Calculated properties

Formula, Space group, Case, Functional, Result
Ag2Au5CuPt4(100), Amm2, slab: large, the study of adsorption in BEEF-vdW (on RPBE's structures), BEEF-vdW ensemble spread in ΔE_ads(OH) 0.18 eV; BEEF-vdW ensemble spread in ΔE_ads(OOH) 0.33 eV; Bayesian error estimate σ for the difference in OH and OOH adsorption energies (BEEF-vdW) 0.16 eV
Au5Nb7Pd14Pt(001), Cm, slab: large, the study of adsorption in BEEF-vdW (on RPBE's structures), BEEF-vdW ensemble spread in ΔE_ads(OH) 0.13 eV